DFT results

compound; space group; theory; density [g/cm³]; energy above competing phases [meV/atom]; cohesive energy [eV/atom]
Cu3NbS4; I222; r2SCAN+rVV10; 4.52; 69; 4.56
orthorhombic SnLiCsSe₂; Pnma; r2SCAN+rVV10; 4.41; 75; 3.30